[PBEsol] AgInCuSn (Pmn2_1, #31), (1 0 0) surface, 6.2 Å thick (remark: doubtful): density of states within about 0.2 eV of the Fermi level = 0.444 states/eV per atom
[PBE] ScP (P6_3/mmc, #194), (11-20) surface, 7.4 Å thick: density of states within about 0.2 eV of the Fermi level = 0.099 states/eV per atom
[r²SCAN+rVV10] rock salt YBi (Fm-3m, #225): density of states within about 0.2 eV of the Fermi level = 0.119 states/eV per atom
[PBEsol] FeB-type TiSi, (0 0 1) surface, 7.4 Å thick: density of states within about 0.2 eV of the Fermi level = 1.039 states/eV per atom
[PBEsol] purple plague (AuAl2), (1 1 1) surface, 3.5 Å thick: density of states within about 0.2 eV of the Fermi level = 0.398 states/eV per atom
[PBEsol] SnC (Pnnm, #58), (0 0 1) surface, 5.3 Å thick: density of states within about 0.2 eV of the Fermi level = 0.488 states/eV per atom
[PBEsol] HfNbCN (R3m), (11-20) surface, 8.0 Å film (remark: doubtful): density of states within about 0.2 eV of the Fermi level = 0.406 states/eV per atom
[PBE] TiO2, (100)-oriented slab, thickness ~14 Å, Se replacing the outermost O atoms: density of states within about 0.2 eV of the Fermi level = 0.331 states/eV per atom
[LDA (VWN)] rhombohedral Sb (R-3m), (0001) surface, 14.7 Å film: density of states within about 0.2 eV of the Fermi level = 0.118 states/eV per atom
[optB88-vdW] CuScAsCl (R3m, #160): density of states within about 0.2 eV of the Fermi level = 0.929 states/eV per atom, mean Fermi velocity = 2.307 10⁵ m/s
[PBEsol] NiW (P4/mmm), (110) surface, 7.5 Å film: density of states within about 0.2 eV of the Fermi level = 0.922 states/eV per atom
[PBEsol] CrZrN2 (P4/mmm, #123): density of states within about 0.2 eV of the Fermi level = 0.354 states/eV per atom, mean Fermi velocity = 5.784 10⁵ m/s, spin polarisation near the Fermi level = 19.84 %, largest spin moment on one atom = 2.423 μB
[r2SCAN] NiAl5 (C2/m, #12), (1 0 0) surface, 13.3 Å thick: density of states within about 0.2 eV of the Fermi level = 0.432 states/eV per atom
[PBEsol] B2 AlFe, (1 1 0) surface, 4.0 Å thick: density of states within about 0.2 eV of the Fermi level = 1.010 states/eV per atom, spin polarisation near the Fermi level = -47.41 %, largest spin moment on one atom = 2.069 μB
[vdW-DF] fluorite-type CoSi2 (Fm-3m, #225), (1 1 1) surface, 18.6 Å thick: density of states within about 0.2 eV of the Fermi level = 0.487 states/eV per atom
[PBEsol] Ti2Sn (P63/mmc) (remark: doubtful): density of states within about 0.2 eV of the Fermi level = 0.612 states/eV per atom